First-principles data

Formula & Symmetry & Case & Functional & Remark & Strain normal to the (0001) plane [%] \\
\hline
NiBrI & R3m & +2% biaxial strain in the (0001) plane & rev-vdW-DF2 & - & -1.290 \\
CaCuP & P63/mmc & -1.5% biaxial strain in the (0001) plane & r2SCAN & - & 1.102 \\
In$_2$Sc$_2$YN$_5$ & R$\bar{3}$m & biaxially strained by -1% in the (0001) plane & PBE & - & 0.530 \\
AlY$_3$O$_6$ & R3 & biaxially strained by +1.6% in the (0001) plane & PBEsol & - & -1.665 \\
MoV$_2$TaSe$_6$ & R3 & biaxially strained by +2.25% in the (0001) plane & PBE & doubtful & -2.487 \\
Al$_2$YLaO$_6$ & R32 & biaxially strained by +2% in the (0001) plane & PBE & - & -0.905 \\
CuK$_5$Sb$_2$ & R$\bar{3}$m & biaxially strained by -1.2% in the (0001) plane & PBEsol & - & 0.227 \\
Ti$_4$Hf$_3$N$_7$ & R$\bar{3}$m & biaxially strained by +1.6% in the (0001) plane & PBE & - & -1.236 \\
Ge$_2$SbAsTe$_5$ & P3m1 & biaxially strained by -1.5% in the (0001) plane & rev-vdW-DF2 & - & 1.567 \\
Ti3CN2 & P-3m1 & -0.8% biaxial strain in the (0001) plane & PBE & - & 0.480 \\
Zn4InGaO7 & P63/mmc & -1.2% biaxial strain in the (0001) plane & PBE & - & 1.012 \\
Ca2MgZn3O6 & R3 & -3% biaxial strain in the (0001) plane & PBE & - & 2.823 \\
BiSn$_5$Cu$_3$Au$_3$ & P3m1 & biaxially strained by +1.6% in the (0001) plane & r2SCAN & - & -1.051 \\
θ-TaN & - & biaxially strained by -1.5% in the (0001) plane & PBE & - & 0.562 \\
Zn$_2$CdMgS$_4$ & P3m1 & biaxially strained by -0.5% in the (0001) plane & PBEsol & - & 0.379 \\
Ti$_4$HfSe$_{10}$ & P$\bar{3}$m1 & biaxially strained by +1.6% in the (0001) plane & PBE+D3(BJ) & - & -0.789 \\